Relaxed structures from a DFT study of these cases:
- solid Ru(C3H9O3P)4H2 (C3H9O3P has SMILES COP(OC)OC); molecular crystal
- gaseous Ru(C3H9O3P)4H2 (C3H9O3P has SMILES COP(OC)OC)

They can include metastable forms, forms that only their symmetry keeps from distorting, and reference structures, such as a clean host or a free molecule. Many lattices were held, and may come from another functional.

The crystal (Ru(C3H9O3P)4H2), relaxed in rev-vdW-DF2 with the lattice free:
{"group": "P-1", "cell": {"a": 9.811, "b": 18.899, "c": 20.383, "alpha": 78.32, "beta": 87.08, "gamma": 80.27}, "sites": [["C", "2i", 0.0093, 0.7052, 0.9829], ["C", "2i", 0.0144, 0.9239, 0.8688], ["C", "2i", 0.0149, 0.6445, 0.1718], ["C", "2i", 0.0342, 0.0941, 0.9504], ["C", "2i", 0.0382, 0.5309, 0.9089], ["C", "2i", 0.0411, 0.7485, 0.7828], ["C", "2i", 0.0574, 0.1807, 0.76], ["C", "2i", 0.0603, 0.9916, 0.6734], ["C", "2i", 0.1067, 0.2235, 0.5792], ["C", "2i", 0.1142, 0.8252, 0.5789], ["C", "2i", 0.1395, 0.6384, 0.5123], ["C", "2i", 0.1498, 0.3966, 0.6471], ["C", "2i", 0.1687, 0.4626, 0.4656], ["C", "2i", 0.1716, 0.0419, 0.48], ["C", "2i", 0.2176, 0.291, 0.3778], ["C", "2i", 0.2709, 0.9171, 0.2021], ["C", "2i", 0.2736, 0.6716, 0.3341], ["C", "2i", 0.2777, 0.4968, 0.2595], ["C", "2i", 0.2862, 0.7516, 0.1326], ["C", "2i", 0.2893, 0.0974, 0.2878], ["C", "2i", 0.2977, 0.3152, 0.1798], ["C", "2i", 0.3116, 0.2037, 0.9071], ["C", "2i", 0.3137, 0.1433, 0.1003], ["C", "2i", 0.3146, 0.3607, 0.9917], ["C", "2i", 0.3265, 0.5443, 0.0617], ["C", "2i", 0.3465, 0.8197, 0.7583], ["C", "2i", 0.3548, 0.966, 0.0041], ["C", "2i", 0.3723, 0.6052, 0.8771], ["C", "2i", 0.3739, 0.0092, 0.8026], ["C", "2i", 0.39, 0.429, 0.7996], ["C", "2i", 0.401, 0.2333, 0.7276], ["C", "2i", 0.4034, 0.6731, 0.6625], ["C", "2i", 0.4108, 0.0729, 0.6114], ["C", "2i", 0.4806, 0.8865, 0.5793], ["C", "2i", 0.487, 0.2919, 0.5255], ["C", "2i", 0.4933, 0.4998, 0.5968], ["H", "2i", 0.0014, 0.484, 0.9419], ["H", "2i", 0.0108, 0.803, 0.1992], ["H", "2i", 0.0173, 0.8664, 0.8943], ["H", "2i", 0.0214, 0.6619, 0.0284], ["H", "2i", 0.0215, 0.0674, 0.1828], ["H", "2i", 0.0311, 0.6714, 0.2133], ["H", "2i", 0.0373, 0.0374, 0.9444], ["H", "2i", 0.0414, 0.1298, 0.901], ["H", "2i", 0.0431, 0.8183, 0.5415], ["H", "2i", 0.0519, 0.2205, 0.2443], ["H", "2i", 0.0542, 0.9675, 0.629], ["H", "2i", 0.0544, 0.6611, 0.5433], ["H", "2i", 0.056, 0.041, 0.1029], ["H", "2i", 0.0572, 0.8315, 0.6259], ["H", "2i", 0.0599, 0.3701, 0.6424], ["H", "2i", 0.0672, 0.8865, 0.4244], ["H", "2i", 0.0673, 0.5681, 0.9391], ["H", "2i", 0.0674, 0.6674, 0.6793], ["H", "2i", 0.0738, 0.1938, 0.5431], ["H", "2i", 0.0763, 0.781, 0.8156], ["H", "2i", 0.0768, 0.3255, 0.8565], ["H", "2i", 0.0843, 0.0475, 0.6576], ["H", "2i", 0.0911, 0.6928, 0.9461], ["H", "2i", 0.0919, 0.2913, 0.0394], ["H", "2i", 0.0958, 0.6185, 0.4723], ["H", "2i", 0.0993, 0.2286, 0.7316], ["H", "2i", 0.1043, 0.0299, 0.4435], ["H", "2i", 0.106, 0.6438, 0.1383], ["H", "2i", 0.1125, 0.0465, 0.5268], ["H", "2i", 0.1151, 0.476, 0.5111], ["H", "2i", 0.1152, 0.2843, 0.3623], ["H", "2i", 0.1211, 0.097, 0.9813], ["H", "2i", 0.1229, 0.7355, 0.746], ["H", "2i", 0.1284, 0.5104, 0.8798], ["H", "2i", 0.1293, 0.4543, 0.6216], ["H", "2i", 0.1404, 0.9572, 0.7068], ["H", "2i", 0.1423, 0.1372, 0.7805], ["H", "2i", 0.1551, 0.2699, 0.5529], ["H", "2i", 0.1627, 0.9298, 0.1856], ["H", "2i", 0.1826, 0.1864, 0.6136], ["H", "2i", 0.195, 0.7764, 0.5884], ["H", "2i", 0.1982, 0.1113, 0.2555], ["H", "2i", 0.2006, 0.6814, 0.4905], ["H", "2i", 0.209, 0.0936, 0.4589], ["H", "2i", 0.2091, 0.6281, 0.3464], ["H", "2i", 0.2122, 0.1772, 0.0868], ["H", "2i", 0.2167, 0.4897, 0.2182], ["H", "2i", 0.2172, 0.5909, 0.7522], ["H", "2i", 0.22, 0.2026, 0.9406], ["H", "2i", 0.2244, 0.7877, 0.4594], ["H", "2i", 0.2266, 0.5067, 0.4429], ["H", "2i", 0.2278, 0.5295, 0.0831], ["H", "2i", 0.2328, 0.2663, 0.4314], ["H", "2i", 0.2406, 0.4105, 0.4777], ["H", "2i", 0.2419, 0.3683, 0.6242], ["H", "2i", 0.248, 0.283, 0.1514], ["H", "2i", 0.2506, 0.748, 0.8984], ["H", "2i", 0.2513, 0.3669, 0.9474], ["H", "2i", 0.2568, 0.7325, 0.1851], ["H", "2i", 0.2578, 0.9555, 0.9863], ["H", "2i", 0.2715, 0.4016, 0.0222], ["H", "2i", 0.2801, 0.648, 0.8721], ["H", "2i", 0.2882, 0.2467, 0.8622], ["H", "2i", 0.2908, 0.1414, 0.3158], ["H", "2i", 0.2945, 0.8596, 0.2282], ["H", "2i", 0.2982, 0.2638, 0.3475], ["H", "2i", 0.2986, 0.0914, 0.1336], ["H", "2i", 0.3012, 0.8217, 0.7096], ["H", "2i", 0.3036, 0.0074, 0.7628], ["H", "2i", 0.3126, 0.5503, 0.2462], ["H", "2i", 0.3173, 0.3052, 0.0223], ["H", "2i", 0.3179, 0.6796, 0.3802], ["H", "2i", 0.3193, 0.2564, 0.6907], ["H", "2i", 0.3266, 0.8033, 0.1278], ["H", "2i", 0.3267, 0.0514, 0.8308], ["H", "2i", 0.3333, 0.0031, 0.0398], ["H", "2i", 0.3371, 0.6724, 0.7078], ["H", "2i", 0.3373, 0.0393, 0.6391], ["H", "2i", 0.3393, 0.359, 0.1447], ["H", "2i", 0.3406, 0.5508, 0.8863], ["H", "2i", 0.3413, 0.9267, 0.1586], ["H", "2i", 0.3421, 0.15, 0.8926], ["H", "2i", 0.3534, 0.7642, 0.7893], ["H", "2i", 0.3588, 0.6564, 0.2998], ["H", "2i", 0.3645, 0.5129, 0.0226], ["H", "2i", 0.3646, 0.1047, 0.5641], ["H", "2i", 0.3663, 0.7108, 0.1155], ["H", "2i", 0.3681, 0.4529, 0.2685], ["H", "2i", 0.3736, 0.1839, 0.7608], ["H", "2i", 0.3756, 0.1724, 0.1262], ["H", "2i", 0.3819, 0.2793, 0.2097], ["H", "2i", 0.3837, 0.0909, 0.2565], ["H", "2i", 0.3969, 0.9036, 0.6137], ["H", "2i", 0.4041, 0.5321, 0.1013], ["H", "2i", 0.4045, 0.4866, 0.7825], ["H", "2i", 0.4098, 0.7272, 0.4941], ["H", "2i", 0.4124, 0.305, 0.4845], ["H", "2i", 0.4134, 0.2743, 0.7572], ["H", "2i", 0.4163, 0.9911, 0.9618], ["H", "2i", 0.4176, 0.5312, 0.3738], ["H", "2i", 0.4184, 0.7295, 0.6404], ["H", "2i", 0.4248, 0.3988, 0.7592], ["H", "2i", 0.4341, 0.6125, 0.8302], ["H", "2i", 0.4482, 0.4041, 0.8454], ["H", "2i", 0.4483, 0.1607, 0.3941], ["H", "2i", 0.4512, 0.8344, 0.7503], ["H", "2i", 0.4632, 0.0677, 0.4401], ["H", "2i", 0.4688, 0.4701, 0.5588], ["H", "2i", 0.4695, 0.7662, 0.888], ["H", "2i", 0.474, 0.0214, 0.7808], ["H", "2i", 0.4824, 0.4463, 0.4279], ["H", "2i", 0.4894, 0.3416, 0.5458], ["H", "2i", 0.4934, 0.9628, 0.3993], ["H", "2i", 0.4947, 0.3607, 0.325], ["O", "2i", 0.001, 0.5691, 0.1974], ["O", "2i", 0.0098, 0.6825, 0.8254], ["O", "2i", 0.0104, 0.7466, 0.384], ["O", "2i", 0.0129, 0.7754, 0.9991], ["O", "2i", 0.0184, 0.8504, 0.2831], ["O", "2i", 0.0634, 0.4567, 0.4209], ["O", "2i", 0.0664, 0.007, 0.2876], ["O", "2i", 0.0746, 0.4317, 0.1341], ["O", "2i", 0.0957, 0.8848, 0.0165], ["O", "2i", 0.1492, 0.9455, 0.8679], ["O", "2i", 0.1617, 0.7621, 0.0944], ["O", "2i", 0.172, 0.8912, 0.5564], ["O", "2i", 0.1786, 0.3902, 0.7167], ["O", "2i", 0.1918, 0.7381, 0.3001], ["O", "2i", 0.195, 0.4977, 0.3198], ["O", "2i", 0.2006, 0.3455, 0.2266], ["O", "2i", 0.2269, 0.577, 0.5514], ["O", "2i", 0.2314, 0.3668, 0.3668], ["O", "2i", 0.2469, 0.4251, 0.8166], ["O", "2i", 0.2567, 0.8718, 0.7894], ["O", "2i", 0.2832, 0.0312, 0.3368], ["O", "2i", 0.2916, 0.9859, 0.4933], ["O", "2i", 0.2953, 0.9654, 0.2453], ["O", "2i", 0.301, 0.6222, 0.034], ["O", "2i", 0.3392, 0.6473, 0.6122], ["O", "2i", 0.378, 0.5074, 0.6433], ["O", "2i", 0.3842, 0.1256, 0.041], ["O", "2i", 0.4005, 0.9392, 0.8487], ["O", "2i", 0.4241, 0.2229, 0.9392], ["O", "2i", 0.4267, 0.8624, 0.5243], ["O", "2i", 0.4327, 0.8985, 0.0401], ["O", "2i", 0.438, 0.1208, 0.6542], ["O", "2i", 0.4406, 0.236, 0.5762], ["O", "2i", 0.4511, 0.3719, 0.9675], ["O", "2i", 0.4579, 0.6084, 0.9313], ["O", "2i", 0.4676, 0.7849, 0.3051], ["P", "2i", 0.0427, 0.3811, 0.2063], ["P", "2i", 0.1002, 0.4342, 0.3485], ["P", "2i", 0.1155, 0.799, 0.3419], ["P", "2i", 0.1298, 0.4561, 0.7583], ["P", "2i", 0.1589, 0.8, 0.0146], ["P", "2i", 0.2161, 0.9645, 0.318], ["P", "2i", 0.255, 0.5774, 0.6293], ["P", "2i", 0.2786, 0.9013, 0.4917], ["P", "2i", 0.2869, 0.8849, 0.8645], ["P", "2i", 0.4144, 0.6618, 0.9857], ["P", "2i", 0.4532, 0.822, 0.3707], ["P", "2i", 0.4926, 0.8333, 0.9993], ["Ru", "2i", 0.0864, 0.5779, 0.7095], ["Ru", "2i", 0.2289, 0.8611, 0.3998], ["Ru", "2i", 0.3465, 0.7832, 0.9443]]}

A free molecule (12 C, 38 H, 12 O, 4 P and 1 Ru atoms), relaxed in rev-vdW-DF2:
67
pbc="F F F"
H 3.925 -0.029 3.324
H 4.234 0.412 1.61
H 3.033 -0.864 1.998
H -0.739 3.393 3.267
H 0.494 2.337 4.052
H -0.757 1.621 2.978
H 3.928 3.642 -0.059
H 3.666 3.209 1.67
H 2.53 4.327 0.845
H 1.104 -4.183 2.696
H -0.333 -3.141 2.979
H 1.222 -2.393 2.493
H 1.137 -4.401 -1.41
H 1.411 -2.692 -1.91
H 0.448 -3.784 -2.956
H -3.639 -3.748 1.032
H -2.928 -4.084 -0.587
H -2.059 -4.602 0.896
H -2.827 4.154 0.824
H -3.875 2.69 0.851
H -3.294 3.346 -0.715
H -3.629 -0.085 -2.769
H -3.892 -0.826 -1.148
H -2.333 -1.077 -2.022
H -3.734 -0.946 2.568
H -3.117 0.65 3.116
H -1.965 -0.628 2.578
H 0.56 3.637 -2.678
H 0.14 2.929 -1.079
H -0.861 2.543 -2.517
H -0.811 -0.763 -4.89
H 0.931 -1.146 -4.643
H 0.387 0.565 -4.679
H 3.49 -0.381 -0.78
H 3.62 1.02 -1.901
H 4.258 -0.592 -2.396
H 1.672 -1.004 0.477
H 0.006 -0.541 1.918
O 2.451 1.092 2.474
O 0.74 2.732 2.02
O 2.392 2.326 0.246
O 0.245 -3.475 0.99
O -0.54 -3.166 -1.276
O -2.076 -2.53 0.528
O -1.829 2.41 0.454
O -2.642 0.85 -1.247
O -3.092 0.285 1.065
O 1.049 1.667 -2.492
O -0.162 -0.524 -2.967
O 2.225 -0.445 -2.443
C 3.465 0.091 2.335
C -0.114 2.498 3.149
C 3.174 3.446 0.715
C 0.577 -3.276 2.37
C 0.697 -3.529 -1.918
C -2.706 -3.827 0.458
C -3.037 3.19 0.343
C -3.151 -0.37 -1.822
C -2.959 -0.183 2.411
C 0.162 2.752 -2.164
C 0.113 -0.458 -4.382
C 3.47 -0.069 -1.837
P 1.431 1.482 1.246
P -0.521 -2.32 0.112
P -1.82 0.809 0.164
P 0.818 0.169 -1.872
Ru 0.233 -0.196 0.309

A free molecule (12 C, 38 H, 12 O, 4 P and 1 Ru atoms), relaxed in rev-vdW-DF2:
67
pbc="F F F"
H 2.971 -4.216 -0.14
H 1.279 -3.958 0.412
H 2.525 -2.713 0.752
H 2.627 -0.132 -4.01
H 3.362 -1.531 -3.139
H 2.845 -0.065 -2.233
H -0.281 -3.097 -4.027
H -1.255 -4.237 -3.03
H 0.541 -4.24 -2.911
H 1.73 -2.039 4.385
H 2.573 -1.194 3.038
H 1.249 -2.349 2.674
H -1.884 -0.141 4.455
H -2.356 -0.443 2.744
H -2.985 1.001 3.601
H 2.387 2.938 3.736
H 0.606 3.001 3.997
H 1.554 1.604 4.611
H 1.343 2.533 -4.178
H 1.76 3.505 -2.72
H 0.055 3.406 -3.272
H -1.479 4.349 0.266
H 0.137 3.987 0.97
H -1.233 2.833 1.197
H 3.717 2.759 0.662
H 3.822 1.931 -0.929
H 3.097 1.08 0.485
H -2.189 1.347 -2.634
H -2.736 -0.035 -3.648
H -1.079 -0.024 -2.948
H -4.561 0.933 -0.657
H -4.394 2.26 0.548
H -4.68 0.568 1.097
H -1.747 -3.087 0.555
H -2.985 -3.019 -0.746
H -3.49 -3.317 0.958
H 0.03 -1.802 0.928
H 1.845 -0.545 0.593
O 1.944 -2.853 -1.247
O 1.299 -1.286 -2.964
O -0.487 -2.654 -1.989
O 0.636 -0.549 3.534
O -1.015 1.152 3.069
O 1.314 1.691 2.523
O 0.812 1.653 -2.411
O -0.429 2.92 -0.74
O 1.942 2.621 -0.342
O -2.683 -0.443 -1.651
O -2.756 1.045 0.415
O -2.968 -1.386 0.563
C 2.186 -3.466 0.026
C 2.616 -0.724 -3.085
C -0.351 -3.614 -3.059
C 1.607 -1.593 3.388
C -2.121 0.331 3.49
C 1.466 2.344 3.802
C 1.003 2.855 -3.184
C -0.764 3.552 0.51
C 3.216 2.053 -0.015
C -2.128 0.256 -2.781
C -4.188 1.201 0.343
C -2.779 -2.788 0.31
P 0.761 -1.746 -1.496
P 0.26 0.477 2.311
P 0.656 1.702 -0.792
P -2.011 -0.277 -0.166
Ru 0.244 -0.327 0.194
